Calculations on ZrS2 [No. 186] ((0001)-plane biaxial strain: -1%) with r2SCAN+D3(BJ) (remark: doubtful: the result may have an error that comes from the set-up or the analysis) yield a mean electron mass of 0.72 m_e. Calculations on TaZnGa2 [No. 123] with WC yield a density of states within about 0.2 eV of the Fermi level of 0.498 states/eV per atom. With rVV10, we obtain for C4H5N3O5 [P-1] (remark: doubtful) a hole mass (harmonic mean over directions) of 3.525 m_e. With SCAN, we obtain for ordered In0.5Ga0.5P [No. 156] an energy of formation of -0.35 eV/atom.